Simulation summary

Compound  Case  Theory  Remark  Result
a single Mo adatom at an A step (with a square microfacet) of Rh(111)  -  transition-state theory on r²SCAN+rVV10 with PBEsol's prefactor  this method missed its lab check on barriers; the adatom is metastable, as it's lower once it enters or rearranges the surface; the slab's magnetism may be an artefact  edge-diffusion jump rate per path along the base of the step at 25 °C 0.035 s⁻¹; edge-diffusion jump rate per path along the base of the step at 100 °C 23 s⁻¹; edge-diffusion jump rate per path along the base of the step at 250 °C 39000 s⁻¹; edge-diffusion jump rate per path along the base of the step at 400 °C 2.4e+06 s⁻¹
H2O adsorbed on Ir(111) precovered with 9.7 O per nm²  1.03 nm² cell  rev-vdW-DF2  the layer rearranges into a higher form than its reference, and a lower one may exist; the search may have missed a lower arrangement of the layer  total net Bader charge summed over the adsorbate atoms 0.14 e; Δφ on adsorption -0.59 eV; highest harmonic wavenumber of the adsorbate 3605 cm-1
reduced-density amorphous InGaZnO4 (ρ = 5.24 g cm⁻³)  Ga atom (bonded to 4 O; 3.85 Å from the defect) at interstitial H (charge -1; as a hydroxyl; nearest metals Ga at 2.3 Å, Zn at 2.6 Å, Ga at 2.7 Å, Ga at 3.0 Å and In at 3.6 Å)  LAK on r²SCAN geometries  such values missed their lab check; a learned potential made the glass; metals trap two of the electrons, and in HSE06 such forms are almost never as stable as charge +1  ⁷¹Ga quadrupolar coupling constant C_Q -12.5 MHz
the aqueous cleavage of the Hf-O bond of Hf(OH)3-OHf(OH)3 (a cluster model of HfO2) by F⁻  1 further explicit water, etchant at 1 mol/L, a path on which the metal first binds the new group  PBE0-D3(BJ)/SMD//B3LYP-D4  this method missed its lab check; the metal has fewer neighbors than in many solids, so may react far more easily than its film; the metal may hold too few waters; with so few waters the separated reactants lie too high, so the etchant seems too reactive; ωB97M-V's barriers on metals are below measured ones; forms with a further bridge, which can be much lower, were left out  ΔG‡ at 25 °C (maximum rise in G from the reactants or any prior minimum) 60.5 kJ mol⁻¹; log10 of the Eyring rate constant per bond (s⁻¹) at 25 °C and 1 M etchant 2.2
methylated amorphous SiO2 with 2.8 Si-CH3/nm² and 1.4 OH/nm² (model of SiOCH)  reaction OH* + BuSH → SBu* + H2O (BuSH = butanethiol), supercell area of 1.45 nm²  r²SCAN+rVV10  one patch of a glass that a learned potential made; the slab may have a lower form  Bader charge of the reacting Si atom at the transition state 3.27 e; Bader charge of the reacting O atom at the transition state -1.33 e; Bader charge of the reacting S atom at the transition state -0.62 e; Bader charge of the reacting H atom at the transition state 0.54 e
wurtzite ZnO co-doped with Na (8.33% of cation sites) and In (8.33% of cation sites)  single-domain, fully relaxed Zn40Na4In4O48 supercell, one special quasi-random structure  r²SCAN+rVV10  not checked against measurements  piezoelectric constant e33 1.44 C/m²; piezoelectric constant e31 -0.66 C/m²; piezoelectric constant e15 -0.52 C/m²; effective piezoelectric stress coefficient e31,f of a clamped film -1.53 C/m²
MgO  magnesium monovacancy (V_Mg), q = -2, defect density 1×10²⁰ cm⁻³, RTA at 300 K, without phonon-carrier scattering  r²SCAN + T-matrix and Boltzmann transport  this method missed its lab check on dopants that give free carriers; the defect's scattering is probably a little low; the change in the bonds probably reaches beyond the atoms calculated; a lower structure may have been missed; this charge state may not be the stable one  phonon frequency at 50% cumulative lattice thermal conductivity 5.6 THz; phonon MFP at 50% thermal conductivity accumulation 32 nm
Si-centred dangling bond with O₂Si back-bonds near the interface of SiO2 on Si(001), model #2  0.9 Å into the amorphous SiO2 from interface 1, total charge 0, reaction: Si-H + HF → Si-F + H2  DFT-r2SCAN  one path at one site in one model; the reactants have a lower arrangement; not checked against measurements  initial state (IS) energy with the noninteracting neutral passivated defect and HF gas molecule as the reference -0.04 eV
dissociation of adsorbed CHC into C2* and H* on Si-terminated TaSi2(10-12)  -  harmonic transition-state theory on r²SCAN+rVV10//rev-vdW-DF2  the same calculation in rev-vdW-DF2 missed its lab check on barriers  log10 k_fwd (s⁻¹) at 200 °C -4.8; log10 k_fwd (s⁻¹) at 300 °C -1.6; log10 k_fwd (s⁻¹) at 400 °C 0.7; log10 of the reverse reaction rate per site in s⁻¹ at unit coverages and 300 °C 5.0
bare Mo(110)  I atom (bonded to 3 Mo of the surface) of reacted EtI (split into C2H5 (on Mo) and I (on Mo)), coverage 0.89 per nm²  r²SCAN on r²SCAN+rVV10 geometries  other products may be lower  ground-state q_Bader(I) -0.47 e; Bader charge on I in the core-hole state, including the charge of the hole -0.10 e; Bader electron gain ΔN of the adsorbate in response to core ionization (overestimates the transferred charge) 0.65
first transition state in the aqueous cleavage of the Zr-N bond of ZrF3-NHZr(OH)3 (a cluster model of the oxidised surface of a nitride of Zr) by HF2⁻  3 further explicit waters, etchant at 1 mol/L, a path on which the metal first binds the new group; at this point: Zr-F forms  ωB97M-V/SMD//B3LYP-D4  -  Zr(central)–N(leaving) Wiberg index 0.47; IAO partial charge of the central Zr 1.88 e; IAO-derived partial atomic charge on the N being displaced -0.98 e; Wiberg index for the partially formed Zr-F bond 0.05
amorphous In-Ga-Zn oxide (In:Ga:Zn = 2:1:1)  defect-free  HSE06 on r²SCAN geometries  such values missed their lab check; a learned potential made the glass  mean absolute C_Q(¹⁷O), avg. of 7 quenched samples 3.72 MHz; average magnitude of the ¹⁷O quadrupole coupling constant C_Q, lowest of 7 melt-quenched structures 3.48 MHz; average magnitude of the ¹⁷O quadrupole coupling constant C_Q, highest of 7 melt-quenched structures 3.96 MHz; scatter (1σ) of the mean size of the quadrupole coupling C_Q of ¹⁷O (over 7 quenched samples) 0.19 MHz; mean size of the quadrupole coupling C_Q of ⁶⁷Zn (mean over 7 quenched samples) 23.3 MHz; mean size of the quadrupole coupling C_Q of ⁶⁷Zn (lowest of 7 quenched samples) 20.7 MHz